DFT results

A P atom (in C4H10O2P; bonded to 2 O and C, and to W of the surface) of reacted BuPO3H2 (split into C4H10O2P (on W) and OH (on W)) on bare W(110) (coverage 0.67 per nm²) was studied in RPBE ΔSCF on r2SCAN+rVV10 geometries (remark: its lab check passed, but had no case like this; other products may be lower), where its P 2p3/2 BE (vs. EF, one-point calibration to experiment) equals 131.75 eV. Within PBEsol ΔSCF on r2SCAN+rVV10 geometries, a surface P atom (bonded to 3 In, and to Ti of the adsorbate; 0.2 Å below the adsorbate-free surface's top heavy atom) beside the adsorbed product of the step Ti(NMe2)4 → Ti(NMe2)3* + NMe2* on bare InP(110) (coverage 0.68 per nm²) (remark: its lab check passed, but had no case like this; the product may have lower forms) is found to have a P 2p3/2 core-level binding energy (CLBE, from the surface's pre-adsorption vacuum level, aligned to one measured peak) of 133.55 eV and a ΔBE(P 2p3/2) vs. the substrate peak of 0.05 eV.